First-principles data

PET-OMat-S (machine-learned potential) gives Ta4GeSn3 in Cm a formation enthalpy of 0.20 eV per atom.